Calculated properties

| Compound | Case | Theory | Remark | Bond dissociation enthalpy at 298 K [kJ/mol] |
|---|---|---|---|---|
| gas-phase reaction Cu(dmp)2 → Cu(dmp) + dmp | dmp: 3-dimethylaminopropyl | r2SCAN-D4//PBE0-D3(BJ) | not checked against measurements | 214.3 |
| gas-phase reaction NiCp(allyl) → NiCp + allyl | - | r2SCAN-D4//PBE0-D3(BJ) | not checked against measurements | 343.9 |